DFT results

Compound, Case, Functional, Remark, Result
an N vacancy near the interface of Si3N4 on the polar faces of Al0.25Ga0.75N, "1.4 Å into the Al0.25Ga0.75N from interface 1, the metal face, (0001), of Al0.25Ga0.75N against Si3N4", TASK, one site in one model; a metastable level in HSE06; the same calculation in HSE06 missed its lab check, "Et − Ev (+3/+2), Al0.25Ga0.75N 0.24 eV"
Ga on Si's site near the interface of SiO2 on the polar faces of Al0.25Ga0.75N, "1.2 Å into the amorphous SiO2 from interface 2, the N face, (000-1), of Al0.25Ga0.75N against SiO2, at a site bonded to 1 N + 3 O", TASK, one site in one model; a metastable level in HSE06; includes a wider rearrangement of the stack; involves a charge at which the stack's own anions bond to each other; the same calculation in HSE06 missed its lab check, "Et − Ev (+1/0), Al0.25Ga0.75N 1.22 eV"